## CaGa3La2 [P4/mmm]
DFT (PBEsol) results
ΔHf: -0.52 eV/atom

## B2Nb4OSn [P-6m2]
DFT-LDA results
ΔHf: -0.91 eV/atom

## Au2CuPt3 [P-3m1]
r2SCAN+rVV10 results
ΔHf: -0.05 eV/atom

## In2Ga2Al3As7 [R3m]
SCAN+rVV10 results
remark: doubtful: it includes the strain energy of another functional's geometry
ΔHf: -0.41 eV/atom

## Al2As3Ga2P [Fmm2]
WC results
ΔHf: -0.40 eV/atom

## CdCl2Mn [C2/m]
WC results
remark: doubtful: it includes the strain energy of another functional's geometry
ΔHf: -0.58 eV/atom

## CdMg2Se4Zn [R3m]
PBEsol+D3(BJ) results
ΔHf: -0.89 eV/atom

## GaInN6Y4 [P2/m]
PET-OMat-S (machine-learned potential) results
ΔHf: -1.11 eV/atom